Simulation summary

splitting of the B(OH)2-OSi(OH)3 cluster (borosilicate glass model) at its B-O linkage by F⁻ in aqueous medium, no further explicit waters, etchant at 1 mol/L, associative path; B3LYP-D4/C-PCM (remark: this method missed its lab check; with so few waters the barrier may be far off); Gibbs energy rise at 25 °C (between the two points that set ωB97M-V's barrier) 78.2 kJ/mol
cleavage of the Si–O bond by aqueous HF2⁻ in the SiF3-OSiH3 cluster model of SiO2, 6 further explicit waters, etchant at 1 mol/L, associative path; B3LYP-D4/C-PCM (remark: this method missed its lab check); Gibbs energy rise at 25 °C (between the two points that set ωB97M-V's barrier) 28.1 kJ/mol
F⁻ attack on SiF3-CH2Si(OH)3 (a cluster representing SiC or SiCO) with Si–C cleavage in water, 3 further explicit waters, etchant at 1 mol/L, associative path; B3LYP-D4/C-PCM (remark: this method missed its lab check); Gibbs energy rise at 25 °C (between the two points that set ωB97M-V's barrier) 141.8 kJ/mol
the aqueous cleavage of the In-P bond of In(OH)2(H2O)-PH2 (a cluster model of InP) by water (helped by NH3), 3 further explicit waters, etchant at 1 mol/L, hydrolysis; B3LYP-D4/C-PCM (remark: this method missed its lab check; the metal has fewer neighbors than in many solids, so may react far more easily than its film; the metal may hold too few waters; ωB97M-V's barriers on metals are below measured ones); Gibbs energy rise at 25 °C (between the two points that set ωB97M-V's barrier) 93.0 kJ/mol